lanthanum disilicate (La2Si2O7) (space group P1) by r2SCAN meta-GGA -> lattice constant a 6.768 Å, lattice constant b 6.951 Å, lattice constant c 6.988 Å
Al5Ga2BAs8 (space group Fmm2) by r2SCAN meta-GGA -> lattice constant a 7.879 Å, lattice constant b 15.76 Å, lattice constant c 11.10 Å
Hg2CdS2Se (space group Cmc2_1) by HSE06 hybrid DFT -> lattice constant a 12.72 Å, lattice constant b 7.345 Å, lattice constant c 6.920 Å, density 6.748 g/cm³, mean distance to the nearest neighbour 2.573 Å, shortest distance between two atoms 2.548 Å
BiLa2O2 (space group I4/mmm), bismuth-site iron (Fe_Bi), 20% Fe by r2SCAN meta-GGA -> lattice constant a 4.093 Å, lattice constant c 13.96 Å, mean distance from the doped site to its 20 nearest neighbours 3.878 Å, change in volume per atom -1.250 %
Hf2WSi3C6 (space group P3m1), B substituting for Si (site 2 of 3), 1 in 9 by r2SCAN meta-GGA -> lattice constant a 3.256 Å, lattice constant c 16.18 Å, mean distance from the doped site to its 4 nearest neighbours 1.812 Å, change in volume per atom -1.527 %
Ba4NiSbO8 (space group P2/m), Sr substituting for Ba (site 2 of 2), 1 in 8 by r2SCAN meta-GGA -> lattice constant a 5.739 Å, lattice constant b 5.738 Å, lattice constant c 7.112 Å, mean distance from the doped site to its 9 nearest neighbours 2.735 Å, change in volume per atom -1.354 %
K2Rb3CsAs2 (space group P3m1), cesium-site barium (Ba_Cs), 1 in 4 by r2SCAN meta-GGA -> lattice constant a 5.925 Å, lattice constant c 10.98 Å, mean distance from the doped site to its 11 nearest neighbours 3.773 Å, change in volume per atom -0.029 %
RhSrNaF6 (space group P312), strontium-site lanthanum (La_Sr), 16.7% La by r2SCAN meta-GGA -> lattice constant a 5.507 Å, lattice constant c 5.177 Å, mean distance from the doped site to its 6 nearest neighbours 2.353 Å, change in volume per atom 0.253 %
Ag3Au7 (space group P-1) by r2SCAN meta-GGA -> lattice constant a 4.039 Å, lattice constant b 5.886 Å, lattice constant c 7.737 Å
Bi3TaO7 (space group C2221), Ti substituting for Ta, 1 in 4 by r2SCAN meta-GGA -> lattice constant a 7.846 Å, lattice constant b 10.86 Å, lattice constant c 7.595 Å, mean distance from the doped site to its 6 nearest neighbours 1.991 Å, change in volume per atom -1.233 %
RhW (space group P4/mmm) by r2SCAN meta-GGA -> lattice constant a 2.744 Å, lattice constant c 3.905 Å, density 16.19 g/cm³, mean distance to the nearest neighbour 2.744 Å, shortest distance between two atoms 2.744 Å
FeLaSi2 (space group P2_1/m) by r2SCAN meta-GGA -> lattice constant a 4.398 Å, lattice constant b 4.088 Å, lattice constant c 8.190 Å
Sn3ZnZr5 (space group P6_3/mcm), zinc-site indium (In_Zn), 1 in 4 by r2SCAN meta-GGA -> lattice constant a 8.702 Å, lattice constant c 5.913 Å, mean distance from the doped site to its 8 nearest neighbours 2.872 Å, change in volume per atom 1.024 %
C15 Mo2Zr, zirconium-site niobium (Nb_Zr), 1 in 8 by r2SCAN meta-GGA -> lattice constant a 7.578 Å, mean distance from the doped site to its 16 nearest neighbours 3.163 Å, change in volume per atom -0.736 %
ZnRh4Hf2Sc (space group R-3m), zinc-site mercury (Hg_Zn), 1 in 4 by r2SCAN meta-GGA -> lattice constant a 4.504 Å, lattice constant c 22.11 Å, mean distance from the doped site to its 14 nearest neighbours 2.964 Å, change in volume per atom 1.089 %
Al2Pd5La (space group I4/mmm) by r2SCAN meta-GGA -> lattice constant a 4.188 Å, lattice constant c 15.07 Å, density 9.113 g/cm³, mean distance to the nearest neighbour 2.661 Å, shortest distance between two atoms 2.561 Å
Pd4La2GeAs3 (space group C222), arsenic-site silicon (Si_As) (5-fold site), 1 in 9 by r2SCAN meta-GGA -> lattice constant a 6.208 Å, lattice constant b 6.225 Å, lattice constant c 10.11 Å, mean distance from the doped site to its 5 nearest neighbours 2.421 Å, change in volume per atom -0.327 %
GeBi4STe6 (space group P-3m1) by r2SCAN+rVV10 -> lattice constant a 4.303 Å, lattice constant c 24.09 Å
WUC2 (space group Pnma), tungsten-site rhenium (Re_W), 12.5% Re by r2SCAN meta-GGA -> lattice constant a 5.624 Å, lattice constant b 3.212 Å, lattice constant c 11.03 Å, mean distance from the doped site to its 5 nearest neighbours 2.151 Å, change in volume per atom -0.379 %
TlBaO6I (space group P312) by HSE06 hybrid DFT -> lattice constant a 5.552 Å, lattice constant c 5.616 Å
Sn3TiS7Se (space group R3m) by r2SCAN meta-GGA -> lattice constant a 7.450 Å, lattice constant c 17.47 Å
Ge8SSe5Te2 (space group Pm), tellurium-site bismuth (Bi_Te) (site 2 of 2), 1 in 4 by r2SCAN+rVV10 -> lattice constant a 9.016 Å, lattice constant b 3.876 Å, lattice constant c 12.01 Å, mean distance from the doped site to its 3 nearest neighbours 2.781 Å, change in volume per atom -0.682 %
wurtzite CdTe (space group P63mc), Si substituting for Cd, 1 in 18 by r2SCAN meta-GGA -> lattice constant a 4.630 Å, lattice constant c 7.621 Å, mean distance from the doped site to its 4 nearest neighbours 2.857 Å, change in volume per atom 0.269 %
OsK2CsO4 (space group I-4m2) by r2SCAN meta-GGA -> lattice constant a 6.435 Å, lattice constant c 7.676 Å, density 4.862 g/cm³, mean distance to the nearest neighbour 2.239 Å, shortest distance between two atoms 1.837 Å